Task: estimate the r²SCAN result for Ti substituting for Si and paired with an Si self-interstitial in titanium silicide TiSi (Pnma) (most stable configuration found).
Answer: Ω_rel (supercell size: 96 sites) 24.9 Å3, Q_Bader(Ti), antisite 0.81 e, Ti antisite magnetic moment 0.44 μ_B and Bader net charge of the silicon interstitial -1.27 e